Calculated properties

Calculations on LaGa2Si2 [P-3m1] with r²SCAN yield an incompressibility of 74 GPa.
With HSE, we obtain for orthorhombic W₂Ru₅Ni [#38] an incompressibility of 340 GPa.